Computed values

Crystal  Space group  Functional  Volume [Å³/atom]
Mo2Ir3B5 (molybdenum iridium boride)  No. 44  r2SCAN meta-GGA  10.6